Simulation summary

Compound & Symmetry & Theory & Remark & Result \\
\hline
(-232) Nb$_{5}$Ti$_{14}$O$_{4}$N$_{17}$ surface & P-1 & r²SCAN & - & electron work function 2.8 eV \\
Rb3Ca2F7 & I4/mmm & r²SCAN+rVV10 & - & modulus of elasticity in shear 23 GPa; tensile modulus 60 GPa \\
CsCl-type ZnRh & - & r²SCAN & - & ρ 10.48 g cm⁻³; decomposition energy ΔE$_{d}$ (compound minus competing phases) -41 meV per atom; cohesive energy 3.87 eV/atom; density of states at the Fermi level 0.47 per eV per atom \\
BiYO$_{4}$ & P42$_{1}$2 & HSE06+D3 & - & magnetization M 0.0 Bohr magnetons per atom \\
HfThO$_{4}$ & P2/c & r²SCAN & without LO-TO splitting & maximum zone-center phonon frequency (no LO-TO splitting) 695 cm⁻¹ \\
ZnIn$_{2}$P$_{4}$S$_{12}$ & P2/c & HSE & - & calculated energy band gap 2.6 eV \\
Gd$_{3}$GeO$_{5}$N & Cmc2$_{1}$ & r²SCAN & - & ρ 7.58 g cm⁻³; decomposition energy ΔE$_{d}$ (compound minus competing phases) 48 meV per atom; cohesive energy 6.42 eV/atom \\
MoCu$_{2}$O$_{5}$ & C2/m & HSE & - & maximum local magnetic moment 0.74 μB; magnetization 0.00 T; energy by which FM order is favored over the best competing order -5 meV per magnetic atom \\
(0001) VTi$_{2}$HfO$_{6}$ surface & R3 & r²SCAN & - & surface energy γ 1.2 J/m² \\
Au2AlGe3As & Pmma & r²SCAN & - & modulus of elasticity in shear 33 GPa; tensile modulus 88 GPa \\
Ti$_{16}$Ge$_{8}$O$_{47}$Se & P1 & HSE & - & formation energy from the elements -2.6 eV/atom \\
Ti$_{5}$Cu$_{2}$O$_{11}$ & P-1 & r²SCAN & - & modulus of elasticity in shear 30 GPa; tensile modulus 79 GPa \\